Calculated properties

MS-B86bl run on TiCrC [R3m], (112̄0) slab, 10.3 Å slab (remark: doubtful: it includes the strain energy of another functional's geometry) finished: specific surface energy = 2.8 J/m2